DFT results

Within r2SCAN+rVV10, monoclinic (H<sub>3</sub>O)<sub>4</sub>(SO<sub>4</sub>)<sub>2</sub>·9H<sub>2</sub>O (space group Cm, #8) is found to have an energy above hull of 0.0 meV/atom, a cohesive energy of 3.70 eV/atom and a density of 1.63 g/cm³.
Within HSE06 hybrid DFT, trigonal SrCoRuO<sub>6</sub> (space group P312, #149) is found to have a calculated band gap of 1.11 eV.